First-principles data

crystal  symmetry  system  functional  remark  result
Hg4SSeTe2  P-42m  -  r²SCAN  -  volume 31.5 Å³ per atom
AgBa2Si  R3m  -  PBEsol  -  volume 38.9 Å³ per atom
blue gold (In2Au)  -  uniaxial ε_[111] = +1.6%, ε⊥ = 0  r²SCAN  without LO-TO splitting  highest zone-center phonon frequency 114 cm⁻¹
Ta4Pt  I4/m  -  PBEsol  -  bulk modulus 230 GPa
SnGa2MgN4  Pmm2  -  r²SCAN  without LO-TO splitting  highest zone-center phonon frequency 696 cm⁻¹
MoAlN2  P3m1  -  r²SCAN  -  density of states within about 0.2 eV of the Fermi level 0.735 states/eV per atom; mean Fermi velocity 2.347 10⁵ m/s
Al2GaBP4  Pmm2  -  PBEsol  -  volume 17.9 Å³ per atom
Ga2InBSb4  Pm  +1% equibiaxial strain in (001)  PBEsol  without LO-TO splitting  highest zone-center phonon frequency 483 cm⁻¹
Hf3Se2  I4/mmm  -  r²SCAN+rVV10  -  density of states within about 0.4 eV of the Fermi level 0.322 states/eV per atom
CaLuSeS  R3m  -  TM  doubtful: the cell isn't fully relaxed  volume 21.9 Å³ per atom
Na2PbGeTe4  I-42m  -  r²SCAN  -  formation energy -0.58 eV per atom
Zr2Lu3N4  P-3m1  -  LDA  -  density of states within about 0.2 eV of the Fermi level 0.392 states/eV per atom